[rev-vdW-DF2] TiPd2Te4Se2 (P3m1), P substituting for Te (site 1 of 4), 1 in 16: density of states within about 0.4 eV of the Fermi energy = 0.454 states/eV per atom
[PBE+D3(BJ)] MoSeTe (P-3m1, #164), ultrathin sheet, thickness 1 layer: E_form = -0.33 eV per atom
[DFT (PBEsol)] tetragonal WSi2 (I4/mmm, #139), Sn_Si, biaxial ε∥ = +2% on (001), 25% Sn: a = 3.266 Å, c = 8.261 Å, doped-site bond distance d_avg, averaged over the 10 nearest neighbours = 2.726 Å, ΔV_atom/V_atom = 6.312 %
[DFT (PBE)] SnBi (I-4m2, #119), (100) facet, film 12.4 angstroms in thickness: work function = 4.01 eV
[PBE+D3(BJ)] beta-InSe, Ge_In, 1 of 16 replaced (remark: doubtful: the moment doesn't fit the electron count, so bands are partly filled on this k-mesh): net spin magnetic moment per cell = 0.761 Bohr magnetons, highest spin moment of any atom = 0.093 Bohr magnetons
[GLLB-SC] In5GaP6 (P31m, #157), (10-10) facet, film 18.7 angstroms in thickness: theoretical minimum direct band gap = 1.924 eV
[revPBE] GaAl5Sb4As2 (Pm): theoretical band gap = 1.01 eV
[r2SCAN+D4] SrAl4 (I4/mmm, #139), (100) facet, film 6.6 angstroms in thickness (remark: doubtful: it includes the strain energy of another functional's geometry): surface energy per unit area = 1.00 J m-2
[DFT-LDA] CuAu-I ordered InGaAs2, Si_As, 1 of 16 replaced: a = 4.101 Å, c = 5.852 Å, doped-site bond distance d_avg, averaged over the 4 nearest neighbours = 2.454 Å, ΔV_atom/V_atom = -0.390 %
[DFT (PBEsol)] YSc (P-6m2, #187), (11-20) facet, film 3.4 angstroms in thickness: work function = 2.84 eV
[DFT (PBEsol)] BaAlSi (P-6m2), Ga substituting for Si, 25% Ga: density of states within about 0.4 eV of the Fermi energy = 0.547 states/eV per atom
[mBJ] cubic double perovskite Ba2ZnWO6, Zn_W⁰, supercell of 40 atoms: theoretical largest gap near EF = 3.535 eV, theoretical energy gap between occupied and unoccupied states = 0.000 eV
[DFT (PBEsol)] WMoSi4, (010) thin film, film thickness ca. 8 Å, Miller indices {001} in the underlying tetragonal lattice, As substitution at the outermost Si positions (remark: doubtful): work function = 4.85 eV
[DFT (PBEsol)] Hf3N2O3 (Cmcm, #63), Ti_Hf (next to 2 N and 4 O), 1 of 12 replaced: a = 4.015 Å, b = 10.44 Å, c = 10.38 Å, doped-site bond distance d_avg, averaged over the 6 nearest neighbours = 2.027 Å, ΔV_atom/V_atom = -1.541 %
[PBE+D3(BJ)] 2H-MoS2 (P63/mmc), neutral S vacancy, under +2.4% of biaxial strain in the (0001) plane, 24-atom cell: mean outward NN displacement Δr around the defect = -0.018 Å, maximum change in position of a host atom = 0.051 Å
[MACE-MPA-0+D3(BJ) (machine-learned potential)] CdZnSnO4 (Pmma): E_form = -1.62 eV per atom
[WC] TiGa3 (Pm-3m, #221), (111) facet, film 6.8 angstroms in thickness: work function = 4.50 eV
[PW91] InGaAl3As5 (R3m), (11-20) surface, 6.2 Å film (remark: doubtful: it includes the strain energy of another functional's geometry): surface energy per unit area = 0.67 J m-2
[DFT (PBE)] HfZr2TiN4 (R3m, #160), O_N (next to 3 Hf and 3 Ti), 1 of 16 replaced: a = 3.193 Å, c = 31.13 Å, doped-site bond distance d_avg, averaged over the 6 nearest neighbours = 2.317 Å, ΔV_atom/V_atom = 0.299 %
[AM05] Au2Cu (P-3m1, #164), In_Au, 1 of 18 replaced: density of states within about 0.4 eV of the Fermi energy = 0.292 states/eV per atom
[MACE-MPA-0 (machine-learned potential)] CaEu (P-6m2, #187) (remark: without LO-TO splitting): highest phonon wavenumber at q = 0 (without LO–TO splitting) = 118 cm^-1
[MACE-MPA-0 (machine-learned potential)] ScCdGaC2 (P-4m2): highest Γ-point phonon frequency of the simulation cell = 532.2 cm^-1
[MACE-MPA-0 (machine-learned potential)] Mg3Sn (P6_3/mmc, #194): cell volume per atom = 22.8 Å³ per atom
[DFT-LDA] Ge3Si7 (Cm), B substituting for Si (site 2 of 7), 1 in 21: theoretical energy gap between occupied and unoccupied states = 0.000 eV